Relaxed structures from a DFT study of Mg on Si's site next to Mg on Si's site in SiC (P63mc)

They can include metastable forms and reference structures, such as a clean host or a free molecule. Learned potentials proposed many of the starting structures, and made any amorphous part.

A periodic cell (C200Mg2Si198, net moment 2 μB), relaxed in HSE06:
400
Lattice="15.3638 0 0 -7.6819 13.3055 0 0 0 20.1123" pbc="T T T"
Si -3.073 5.324 -0.001
Si 0.01 5.322 0
Si 9.208 5.322 0
Si -1.496 7.965 0.016
Si 1.543 7.987 -0.002
Si 4.609 7.983 -0.001
Si 7.675 7.987 -0.002
Si 10.713 7.965 0.016
Si 3.088 10.646 0
Si 6.13 10.646 0
C 2.855 0.127 1.79
C 6.363 0.127 1.79
C 9.247 0.005 1.879
C 12.291 0.003 1.882
C 15.335 0.005 1.879
C -1.539 2.664 1.883
C 1.517 2.686 1.882
C 4.609 2.666 1.884
C 7.701 2.686 1.882
C 10.757 2.664 1.883
C 0.002 5.318 1.886
C 3.074 5.325 1.887
C 6.144 5.325 1.887
C 9.216 5.318 1.886
C 12.291 5.32 1.886
C -1.516 7.947 1.894
C 10.733 7.947 1.894
C 1.542 7.981 1.888
C 4.609 7.982 1.887
C 7.676 7.981 1.888
C 0.009 10.637 1.89
C 3.08 10.641 1.889
C 6.138 10.641 1.889
C 9.209 10.637 1.89
C -3.073 10.388 1.987
Mg -3.073 12.418 2.432
Si -0.007 1.777 2.514
Si 3.059 1.814 2.522
Si 6.158 1.814 2.522
Si 9.225 1.777 2.514
Si 12.291 1.775 2.513
Si -1.537 4.435 2.515
Si 1.536 4.447 2.521
Si 4.609 4.442 2.516
Si 7.682 4.447 2.521
Si 10.754 4.435 2.515
Si -3.073 7.089 2.52
Si 0.018 7.082 2.525
Si 3.077 7.097 2.517
Si 6.141 7.097 2.517
Si 9.2 7.082 2.525
Si 1.545 9.755 2.517
Si 4.609 9.753 2.52
Si 7.673 9.755 2.517
Si -6.187 12.403 2.522
Si 0.041 12.403 2.522
Si 3.086 12.413 2.517
Si 6.132 12.413 2.517
Si -4.65 9.711 2.557
Si -1.496 9.711 2.557
C -0.001 1.773 4.406
C 3.07 1.774 4.408
C 6.147 1.774 4.408
C 9.219 1.773 4.406
C 12.291 1.773 4.406
C -1.536 4.434 4.407
C 1.538 4.434 4.41
C 4.609 4.434 4.408
C 7.68 4.434 4.41
C 10.754 4.434 4.407
C -3.073 7.096 4.413
C 0.006 7.088 4.414
C 3.074 7.094 4.409
C 6.143 7.094 4.409
C 9.211 7.088 4.414
C -4.632 9.739 4.443
C -1.514 9.739 4.443
C 1.542 9.754 4.411
C 4.609 9.754 4.411
C 7.675 9.754 4.411
C -6.152 12.415 4.411
C 0.006 12.415 4.411
C 3.075 12.416 4.408
C 6.143 12.416 4.408
C -3.073 12.41 4.558
Si 3.064 -0.001 5.038
Si 6.154 -0.001 5.038
Si 9.223 -0.001 5.031
Si 12.291 0 5.03
Si 15.359 -0.001 5.031
Si 1.533 2.66 5.031
Si 4.609 2.66 5.031
Si 7.685 2.66 5.031
Si 10.755 2.66 5.029
Si 13.826 2.66 5.029
Si -3.073 5.32 5.031
Si 0.001 5.318 5.034
Si 3.074 5.321 5.031
Si 6.144 5.321 5.031
Si 9.217 5.318 5.034
Si -1.53 7.97 5.044
Si 1.54 7.981 5.033
Si 4.609 7.981 5.031
Si 7.678 7.981 5.033
Si 10.748 7.97 5.044
Si -3.073 10.619 5.033
Si 0.011 10.639 5.044
Si 3.075 10.642 5.032
Si 6.143 10.642 5.032
Si 9.207 10.639 5.044
C 3.063 0.003 6.928
C 6.154 0.003 6.928
C 9.221 0 6.916
C 12.291 0 6.915
C 15.361 0 6.916
C -1.537 2.66 6.914
C 1.535 2.66 6.916
C 4.609 2.659 6.915
C 7.683 2.66 6.916
C 10.755 2.66 6.914
C 0 5.319 6.918
C 3.073 5.321 6.915
C 6.145 5.321 6.915
C 9.218 5.319 6.918
C 12.291 5.319 6.917
C -1.535 7.975 6.926
C 1.537 7.982 6.918
C 4.609 7.982 6.916
C 7.681 7.982 6.917
C 10.753 7.975 6.926
C -3.073 10.631 6.929
C 0.005 10.644 6.924
C 3.073 10.644 6.917
C 6.144 10.644 6.917
C 9.213 10.644 6.924
Si 4.609 0.885 7.545
Si 10.756 0.887 7.545
Si 13.826 0.887 7.545
Si -0.001 3.546 7.545
Si 3.072 3.547 7.544
Si 6.146 3.547 7.544
Si 9.219 3.546 7.545
Si 12.291 3.546 7.544
Si -1.536 6.203 7.55
Si 1.536 6.207 7.545
Si 4.609 6.208 7.545
Si 7.681 6.207 7.545
Si 10.754 6.203 7.55
Si 0.001 8.868 7.548
Si 3.073 8.87 7.545
Si 6.145 8.87 7.545
Si 9.217 8.868 7.548
Si -4.609 11.528 7.546
Si -1.537 11.528 7.546
Si 1.539 11.532 7.549
Si 4.609 11.531 7.545
Si 7.679 11.532 7.549
Si 1.53 0.888 7.55
Si 7.687 0.888 7.55
Si -3.073 8.861 7.553
C 1.533 0.888 9.439
C 4.609 0.887 9.435
C 7.684 0.888 9.439
C 10.755 0.887 9.435
C 13.826 0.887 9.435
C -0.001 3.547 9.435
C 3.072 3.547 9.434
C 6.146 3.547 9.434
C 9.219 3.547 9.435
C 12.291 3.547 9.435
C -1.537 6.206 9.439
C 1.536 6.208 9.435
C 4.609 6.209 9.434
C 7.682 6.208 9.435
C 10.755 6.206 9.439
C -3.073 8.866 9.442
C 0 8.869 9.438
C 3.073 8.87 9.435
C 6.145 8.87 9.435
C 9.218 8.869 9.438
C -4.61 11.53 9.437
C -1.536 11.53 9.437
C 1.538 11.532 9.438
C 4.609 11.532 9.435
C 7.68 11.532 9.438
Si 3.072 0 10.056
Si 6.146 0 10.056
Si 9.22 0 10.058
Si 12.291 0 10.056
Si 15.362 0 10.058
Si -1.537 2.661 10.057
Si 1.535 2.662 10.057
Si 4.609 2.661 10.054
Si 7.683 2.662 10.057
Si 10.755 2.661 10.057
Si -3.073 5.32 10.059
Si 0 5.321 10.057
Si 3.073 5.322 10.055
Si 6.145 5.322 10.055
Si 9.218 5.321 10.057
Si -1.536 7.981 10.059
Si 1.537 7.982 10.056
Si 4.609 7.983 10.056
Si 7.681 7.982 10.056
Si 10.754 7.981 10.059
Si -6.146 10.644 10.057
Si -3.073 10.643 10.057
Si 0 10.644 10.057
Si 3.074 10.645 10.056
Si 6.144 10.645 10.056
C -0.002 0.001 11.941
C 3.072 0.001 11.94
C 6.145 0.001 11.94
C 9.219 0.001 11.941
C 12.291 0.001 11.941
C -1.537 2.662 11.941
C 1.535 2.663 11.94
C 4.609 2.663 11.937
C 7.683 2.663 11.94
C 10.755 2.662 11.941
C -3.073 5.322 11.942
C 0 5.322 11.941
C 3.073 5.323 11.94
C 6.145 5.323 11.94
C 9.218 5.322 11.941
C -4.61 7.984 11.943
C -1.536 7.984 11.943
C 1.537 7.983 11.939
C 4.609 7.983 11.94
C 7.68 7.983 11.939
C -6.147 10.644 11.941
C -3.073 10.645 11.94
C 0 10.644 11.941
C 3.074 10.645 11.94
C 6.144 10.645 11.94
Si -0.001 1.775 12.569
Si 3.073 1.777 12.565
Si 6.145 1.777 12.565
Si 9.218 1.775 12.569
Si 12.291 1.775 12.57
Si -1.536 4.436 12.57
Si 1.537 4.437 12.568
Si 4.609 4.436 12.568
Si 7.681 4.437 12.568
Si 10.754 4.436 12.57
Si -3.073 7.096 12.569
Si 0.002 7.097 12.567
Si 3.073 7.097 12.569
Si 6.145 7.097 12.569
Si 9.216 7.097 12.567
Si -4.609 9.759 12.57
Si -1.537 9.759 12.57
Si 1.538 9.757 12.567
Si 4.609 9.757 12.569
Si 7.68 9.757 12.567
Si -6.147 12.419 12.568
Si -3.073 12.418 12.57
Si 0.001 12.419 12.568
Si 3.073 12.418 12.569
Si 6.145 12.418 12.569
C -0.001 1.776 14.46
C 3.072 1.78 14.453
C 6.145 1.78 14.453
C 9.218 1.776 14.46
C 12.291 1.775 14.461
C -1.536 4.437 14.461
C 1.537 4.439 14.458
C 4.609 4.439 14.459
C 7.681 4.439 14.458
C 10.754 4.437 14.461
C -3.073 7.098 14.459
C 0.003 7.097 14.457
C 3.074 7.097 14.46
C 6.144 7.097 14.46
C 9.215 7.097 14.457
C -4.609 9.761 14.46
C -1.537 9.761 14.46
C 1.541 9.756 14.454
C 4.609 9.757 14.459
C 7.677 9.756 14.454
C -6.147 12.42 14.456
C -3.073 12.42 14.46
C 0.001 12.42 14.456
C 3.074 12.419 14.459
C 6.144 12.419 14.459
Si -0.001 0 15.079
Si 3.072 0.007 15.072
Si 6.146 0.007 15.072
Si 9.219 0 15.079
Si 12.291 0 15.081
Si -1.537 2.663 15.081
Si 1.537 2.666 15.076
Si 4.609 2.665 15.077
Si 7.681 2.666 15.076
Si 10.754 2.663 15.081
Si -3.073 5.325 15.081
Si 0.001 5.325 15.079
Si 3.073 5.324 15.081
Si 6.145 5.324 15.081
Si 9.217 5.325 15.079
Si -1.532 7.985 15.072
Si 1.539 7.985 15.08
Si 4.609 7.985 15.082
Si 7.679 7.985 15.08
Si 10.75 7.985 15.072
Si -3.073 10.648 15.093
Si 0.006 10.643 15.074
Si 3.074 10.644 15.081
Si 6.144 10.644 15.081
Si 9.212 10.643 15.074
C 3.069 0.015 16.946
C 6.149 0.015 16.946
C 0.014 10.64 16.947
C 9.203 10.64 16.947
C 9.222 0 16.964
C 12.291 0.001 16.967
C 15.359 0 16.964
C -1.537 2.665 16.967
C 1.534 2.671 16.959
C 4.609 2.667 16.963
C 7.683 2.671 16.959
C 10.755 2.665 16.967
C -3.073 5.326 16.968
C 0.001 5.326 16.965
C 3.073 5.325 16.967
C 6.145 5.325 16.967
C 9.216 5.326 16.965
C -1.526 7.982 16.954
C 1.539 7.984 16.967
C 4.609 7.984 16.968
C 7.679 7.984 16.967
C 10.744 7.982 16.954
C 3.076 10.645 16.965
C 6.142 10.645 16.965
C -3.073 10.655 16.991
Si 1.529 0.897 17.579
Si 4.609 0.889 17.58
Si 7.689 0.897 17.579
Si 10.756 0.89 17.594
Si 13.826 0.89 17.594
Si -0.001 3.554 17.592
Si 3.072 3.551 17.593
Si 6.145 3.551 17.593
Si 9.219 3.554 17.592
Si 12.291 3.552 17.595
Si -1.534 6.212 17.592
Si 1.538 6.212 17.595
Si 4.609 6.212 17.596
Si 7.68 6.212 17.595
Si 10.752 6.212 17.592
Si -3.073 8.856 17.561
Si 0.004 8.877 17.591
Si 3.074 8.873 17.596
Si 6.143 8.873 17.596
Si 9.214 8.877 17.591
Si -4.646 11.549 17.595
Si -1.5 11.549 17.595
Si 1.541 11.53 17.599
Si 4.609 11.532 17.596
Si 7.677 11.53 17.599
C -3.073 8.621 19.421
C -4.796 11.628 19.409
C -1.35 11.628 19.409
C 1.495 0.936 19.467
C 4.609 0.889 19.477
C 7.723 0.936 19.467
C 10.762 0.895 19.485
C 13.819 0.895 19.485
C -0.008 3.56 19.484
C 3.072 3.553 19.488
C 6.145 3.553 19.488
C 9.226 3.56 19.484
C 12.291 3.553 19.488
C -1.527 6.194 19.486
C 1.54 6.212 19.49
C 4.609 6.211 19.49
C 7.678 6.212 19.49
C 10.744 6.194 19.486
C 0.009 8.878 19.488
C 3.078 8.871 19.49
C 6.14 8.871 19.49
C 9.209 8.878 19.488
C 1.579 11.531 19.492
C 4.609 11.534 19.489
C 7.639 11.531 19.492
Si 3.032 0.013 20.04
Si 6.186 0.013 20.04
Mg -3.073 10.712 20.03
Si 9.231 0.003 20.1
Si 12.291 0.002 20.106
Si 15.351 0.003 20.1
Si -1.539 2.666 20.108
Si 1.526 2.683 20.106
Si 4.609 2.66 20.104
Si 7.692 2.683 20.106
Si 10.756 2.666 20.108
Si 3.075 5.325 20.11
Si 6.143 5.325 20.11
Si 0.024 10.67 20.098
Si 9.194 10.67 20.098

A periodic cell (C200Mg2Si198, charge -1, net moment 3 μB), relaxed in HSE06:
400
Lattice="15.3638 0 0 -7.6819 13.3055 0 0 0 20.1123" pbc="T T T"
Si 3.07 0.002 0
Si 6.146 0.002 -0.001
Si 9.22 0.002 0.001
Si 12.29 0.002 0
Si 15.361 0.002 0.003
Si -1.539 2.663 0.002
Si 1.534 2.664 0.004
Si 4.608 2.662 0.002
Si 7.684 2.664 0.003
Si 10.755 2.663 -0.001
Si -3.073 5.323 -0.002
Si -0.002 5.324 -0.001
Si 3.072 5.323 -0.001
Si 6.146 5.323 -0.001
Si 9.219 5.324 -0.002
Si -4.609 7.983 0
Si -1.537 7.983 -0.002
Si 4.609 7.984 -0.002
Si -6.146 10.646 -0.001
C 3.073 0 1.885
C 6.147 0 1.885
C 9.221 0 1.884
C 12.291 0 1.884
C 15.363 -0.001 1.888
C -1.537 2.661 1.886
C 1.537 2.662 1.889
C 4.609 2.662 1.887
C 7.683 2.663 1.886
C 10.756 2.661 1.885
C -3.072 5.322 1.884
C 0 5.322 1.884
C 3.073 5.323 1.883
C 6.146 5.323 1.884
C 9.219 5.322 1.884
C -4.609 7.982 1.884
C -1.535 7.981 1.883
C 1.538 7.983 1.882
C 4.609 7.983 1.884
C 7.681 7.982 1.883
C -6.146 10.644 1.885
C -3.072 10.644 1.884
C 0.003 10.643 1.88
C 3.074 10.644 1.883
C 6.144 10.644 1.882
Si 0 1.774 2.516
Si 3.073 1.773 2.517
Si 6.147 1.774 2.513
Si 9.219 1.774 2.513
Si 12.292 1.774 2.515
Si -1.536 4.435 2.514
Si 1.537 4.436 2.514
Si 4.609 4.437 2.512
Si 7.682 4.436 2.514
Si 10.755 4.435 2.513
Si -3.072 7.096 2.511
Si 0.002 7.095 2.511
Si 3.073 7.096 2.513
Si 6.145 7.096 2.513
Si 9.218 7.096 2.512
Si -4.609 9.757 2.51
Si -1.533 9.756 2.507
Si 1.538 9.756 2.511
Si 4.609 9.756 2.512
Si 7.68 9.756 2.51
Si -6.144 12.419 2.515
Si -3.073 12.419 2.512
Si 0.003 12.417 2.509
Si 3.075 12.417 2.512
Si 6.145 12.417 2.513
C 0.001 1.772 4.405
C 3.075 1.771 4.407
C 6.148 1.773 4.401
C 9.22 1.773 4.404
C 12.293 1.772 4.405
C -1.535 4.433 4.405
C 1.539 4.435 4.402
C 4.611 4.438 4.399
C 7.683 4.435 4.403
C 10.755 4.434 4.404
C -3.071 7.094 4.402
C 0.005 7.093 4.4
C 3.075 7.095 4.404
C 6.146 7.095 4.403
C 9.217 7.094 4.401
C -4.609 9.755 4.398
C -1.529 9.753 4.395
C 1.541 9.754 4.401
C 4.61 9.755 4.403
C 7.678 9.754 4.398
C -6.143 12.418 4.405
C -3.071 12.418 4.402
C 0.007 12.414 4.395
C 3.077 12.415 4.401
C 6.145 12.415 4.401
Si 3.075 -0.001 5.039
Si -1.534 2.659 5.029
Si 1.539 2.661 5.027
Si 4.611 2.664 5.022
Si 7.682 2.661 5.024
Si 10.756 2.659 5.026
Si -3.071 5.321 5.025
Si 0.004 5.32 5.026
Si 3.075 5.32 5.028
Si 6.146 5.322 5.026
Si 9.218 5.321 5.025
Si -1.53 7.979 5.018
Si 1.539 7.98 5.026
Si 4.61 7.981 5.027
Si 7.681 7.982 5.024
Si 10.754 7.981 5.02
Si -3.065 10.64 5.01
Si 0.005 10.641 5.021
Si 3.075 10.642 5.025
Si 6.145 10.642 5.026
Si 9.214 10.641 5.014
Si -1.529 13.301 5.017
Si 1.541 13.301 5.02
Si 4.611 13.302 5.026
Si 7.68 13.302 5.025
C 3.079 0 6.936
C -1.534 2.658 6.914
C 1.539 2.664 6.902
C 4.612 2.67 6.894
C 7.684 2.663 6.907
C 10.757 2.659 6.911
C -3.071 5.32 6.909
C 0.003 5.319 6.909
C 3.075 5.32 6.912
C 6.147 5.323 6.91
C 9.219 5.321 6.91
C -1.527 7.975 6.898
C 1.54 7.979 6.911
C 4.61 7.981 6.912
C 7.681 7.981 6.909
C 10.752 7.978 6.901
C -3.057 10.63 6.886
C 0.008 10.638 6.905
C 3.076 10.64 6.91
C 6.145 10.64 6.911
C 9.208 10.635 6.891
C -1.518 13.296 6.889
C 1.547 13.3 6.901
C 4.611 13.302 6.909
C 7.675 13.297 6.9
Si 4.647 0.9 7.544
Si 7.696 0.885 7.525
Si 10.76 0.884 7.539
Si 13.828 0.882 7.546
Si 0.004 3.546 7.546
Si 3.076 3.54 7.542
Si 6.145 3.548 7.544
Si 9.22 3.547 7.539
Si 12.294 3.546 7.542
Si -1.532 6.205 7.537
Si 1.539 6.205 7.542
Si 4.61 6.206 7.543
Si 7.682 6.208 7.54
Si 10.756 6.206 7.538
Si -3.067 8.854 7.519
Si 0.004 8.866 7.538
Si 3.075 8.867 7.541
Si 6.146 8.868 7.542
Si 9.217 8.867 7.536
Si -4.605 11.501 7.498
Si -1.53 11.527 7.527
Si 1.541 11.528 7.538
Si 4.611 11.529 7.541
Si 7.682 11.532 7.538
Si 1.514 0.893 7.557
C -4.603 11.254 9.339
C 7.753 0.896 9.408
C 10.764 0.888 9.429
C 13.793 0.884 9.435
C 1.376 0.963 9.385
C 4.798 0.977 9.354
C 3.077 3.542 9.433
C 12.29 3.549 9.432
C -0.012 3.57 9.434
C 6.164 3.578 9.436
C 9.226 3.553 9.43
C -1.535 6.204 9.427
C 1.539 6.208 9.434
C 4.61 6.21 9.435
C 7.686 6.213 9.432
C 10.755 6.203 9.428
C -3.059 8.819 9.391
C 9.208 8.849 9.43
C 0.005 8.867 9.431
C 3.074 8.868 9.434
C 6.143 8.869 9.434
C -1.523 11.527 9.418
C 1.545 11.529 9.431
C 4.607 11.529 9.434
C 7.675 11.532 9.431
Mg 3.117 0.001 10.006
Si 6.191 0.026 9.985
Si 4.633 2.657 10.044
Si 7.69 2.666 10.045
Si 9.244 -0.001 10.05
Si 12.283 -0.001 10.056
Si 15.343 0.015 10.053
Si 1.523 2.66 10.053
Si 10.758 2.661 10.052
Si 13.827 2.659 10.052
Si -3.072 5.32 10.052
Si -0.001 5.327 10.057
Si 3.074 5.313 10.055
Si 6.151 5.332 10.057
Si 9.22 5.323 10.053
Si -1.525 7.969 10.056
Si 1.539 7.98 10.056
Si 4.608 7.981 10.056
Si 7.673 7.978 10.059
Si 10.758 7.975 10.052
Si -3.028 10.583 10.061
Si 0.007 10.644 10.053
Si 3.075 10.641 10.056
Si 6.142 10.644 10.057
Si 9.186 10.625 10.074
C 6.381 0.135 11.84
C 9.248 0.002 11.94
C 12.282 0 11.943
C 15.318 0.003 11.945
C 1.511 2.699 11.944
C 4.602 2.67 11.946
C 7.697 2.682 11.937
C 10.755 2.662 11.94
C 13.822 2.663 11.942
C -0.003 5.326 11.943
C 3.071 5.326 11.944
C 6.145 5.33 11.945
C 9.218 5.321 11.939
C 12.29 5.319 11.939
C -1.518 7.953 11.94
C 1.539 7.981 11.942
C 4.608 7.983 11.943
C 7.678 7.982 11.944
C 10.742 7.961 11.937
C -3.056 10.469 11.868
C 0.004 10.638 11.94
C 3.074 10.641 11.944
C 6.141 10.642 11.945
C 9.212 10.646 11.953
C 2.876 0.115 12.074
Mg -3.064 12.405 12.537
Si -0.005 1.777 12.572
Si 3.037 1.826 12.608
Si 6.145 1.816 12.583
Si 9.221 1.777 12.571
Si 12.289 1.775 12.57
Si -1.538 4.436 12.568
Si 1.526 4.45 12.573
Si 4.608 4.44 12.571
Si 7.683 4.448 12.572
Si 10.754 4.436 12.568
Si -3.072 7.094 12.564
Si 0.003 7.089 12.572
Si 3.073 7.097 12.571
Si 6.143 7.099 12.574
Si 9.215 7.092 12.569
Si -4.593 9.748 12.554
Si -1.546 9.734 12.558
Si 1.536 9.753 12.571
Si 4.609 9.755 12.572
Si 7.681 9.756 12.576
Si -6.203 12.424 12.611
Si 0.038 12.404 12.581
Si 3.082 12.413 12.577
Si 6.128 12.418 12.575
C -0.003 1.777 14.469
C 3.066 1.804 14.5
C 6.144 1.784 14.471
C 9.216 1.776 14.464
C 12.288 1.776 14.464
C -1.539 4.438 14.463
C 1.53 4.446 14.468
C 4.609 4.444 14.466
C 7.682 4.44 14.465
C 10.753 4.437 14.461
C -3.074 7.098 14.46
C -0.002 7.1 14.465
C 3.071 7.1 14.464
C 6.144 7.1 14.466
C 9.217 7.099 14.463
C -4.609 9.763 14.459
C -1.541 9.761 14.459
C 1.534 9.759 14.464
C 4.606 9.758 14.465
C 7.678 9.757 14.468
C -6.169 12.414 14.502
C -0.003 12.422 14.467
C 3.069 12.419 14.468
C 6.136 12.419 14.469
C -3.078 12.443 14.622
Si 3.072 0.008 15.098
Si 6.129 0.003 15.105
Si 9.213 0.002 15.087
Si 12.286 0.002 15.087
Si 15.354 0.002 15.098
Si -1.538 2.664 15.084
Si 1.529 2.673 15.098
Si 4.606 2.671 15.097
Si 7.681 2.665 15.087
Si 10.753 2.664 15.083
Si -3.074 5.327 15.081
Si -0.004 5.328 15.086
Si 3.07 5.326 15.085
Si 6.144 5.326 15.085
Si 9.218 5.327 15.083
Si -4.608 7.993 15.079
Si -1.541 7.992 15.081
Si 1.534 7.986 15.083
Si 4.607 7.985 15.085
Si 7.681 7.985 15.085
Si -6.146 10.643 15.09
Si -0.009 10.645 15.08
Si 3.069 10.645 15.085
Si 6.143 10.646 15.086
Si -3.076 10.668 15.089
C 3.054 0.014 16.997
C 6.16 0.014 16.996
C 9.218 0.004 16.974
C 12.288 0.003 16.974
C 15.355 0.006 16.983
C 1.528 2.669 16.983
C 4.61 2.667 16.982
C 7.684 2.666 16.975
C 10.753 2.664 16.97
C 13.824 2.665 16.973
C -3.075 5.325 16.969
C -0.004 5.326 16.973
C 3.071 5.325 16.973
C 6.145 5.325 16.972
C 9.218 5.325 16.97
C -4.61 7.985 16.97
C -1.539 7.985 16.97
C 1.535 7.986 16.971
C 4.608 7.985 16.971
C 7.681 7.985 16.972
C -3.075 10.637 16.988
C -0.003 10.647 16.97
C 3.071 10.646 16.971
C 6.144 10.646 16.973
C 9.217 10.643 16.978
Si 1.528 0.893 17.613
Si 4.606 0.888 17.604
Si 7.685 0.893 17.611
Si 10.753 0.89 17.599
Si 13.823 0.891 17.604
Si -0.005 3.553 17.604
Si 3.07 3.55 17.603
Si 6.146 3.551 17.603
Si 9.218 3.552 17.599
Si 12.289 3.552 17.598
Si -1.539 6.213 17.597
Si 1.534 6.212 17.598
Si 4.608 6.211 17.599
Si 7.682 6.212 17.598
Si 10.754 6.213 17.596
Si -3.075 8.872 17.604
Si -0.003 8.873 17.596
Si 3.071 8.872 17.598
Si 6.145 8.872 17.598
Si 9.219 8.872 17.6
Si -4.609 11.538 17.601
Si -1.54 11.536 17.6
Si 1.533 11.534 17.597
Si 4.607 11.534 17.599
Si 7.682 11.534 17.601
C 1.53 0.892 19.503
C 4.608 0.89 19.497
C 7.687 0.892 19.5
C 10.755 0.889 19.491
C 13.824 0.89 19.495
C 3.071 3.55 19.495
C 6.147 3.55 19.495
C 12.29 3.55 19.491
C -0.003 3.551 19.495
C 9.219 3.551 19.491
C -1.538 6.21 19.49
C 1.535 6.21 19.49
C 4.609 6.21 19.491
C 7.682 6.21 19.49
C 10.754 6.21 19.49
C -3.074 8.868 19.496
C -0.001 8.871 19.489
C 3.072 8.871 19.49
C 6.145 8.871 19.49
C 9.218 8.87 19.493
C -4.611 11.533 19.496
C -1.536 11.533 19.494
C 1.536 11.533 19.49
C 4.608 11.533 19.49
C 7.681 11.533 19.493
Si 1.535 7.984 20.109
Si 7.682 7.984 20.11
Si -3.073 10.645 20.11
Si 0 10.645 20.109
Si 3.072 10.645 20.11
Si 6.145 10.645 20.11
